Calculated properties

According to PBE+D3(BJ), tetragonal ordered CdTe$_{0.5}$Se$_{0.5}$ (space group #115) (remark: doubtful: it includes the strain energy of another functional's geometry) has an energy of mixing from CdTe and CdSe in the F-43m structure of 12.54 meV/atom. According to vdW-DF-cx, cubic ordered CdTe$_{0.25}$Se$_{0.75}$ (space group #215) has an energy of mixing from CdTe and CdSe in the F-43m structure of 11.12 meV/atom.